Calculated properties

| compound | space group | system | functional | density of states within about 0.2 eV of the Fermi level [states/eV per atom] | energy relative to the unstrained cell [meV/atom] | mean in-plane stress, positive in tension [GPa] |
|---|---|---|---|---|---|---|
| Ta6CN2 | P312 | +1.6% biaxial strain in the (10-10) plane | DFT (r2SCAN) | 0.291 | 11.73 | 8.387 |